Simulation summary

| Crystal | Space group | Case | observed | Method | Result |
|---|---|---|---|---|---|
| 2H-YCuO2 | #194 | - | - | r2SCAN meta-GGA | net magnetic moment 0.0 μB/atom |
| YCuTe2 | #156 | - | - | r2SCAN meta-GGA | density 6.00 g/cm³; energy above competing phases 31 meV/atom; cohesive energy 4.20 eV/atom |
| ordered Sr1.5Ca0.5NCl(010) surface | #8 | - | - | r2SCAN meta-GGA | surface energy 0.9 J/m2 |
| Li3AuO3 | #136 | - | density = 5.93 g/cm³ (powder, from unit cell) | r2SCAN meta-GGA | density 5.98 g/cm³; energy above competing phases -22 meV/atom; cohesive energy 3.89 eV/atom |
| La2CdN | Cmcm | - | - | r2SCAN meta-GGA | bulk modulus 63 GPa |
| Sc7Ge2Te2 | Imm2 | - | - | GGA-PBEsol | formation energy -0.9 eV/atom |
| MnFeGe2 | #4 | - | - | r2SCAN meta-GGA | calculated band gap 0.0 eV |
| In7Te10 | #155 | temperature: 300 | - | GGA-PBEsol | lattice thermal conductivity along c at 300 K by the Boltzmann equation in PBEsol 0.36 W/(m K) |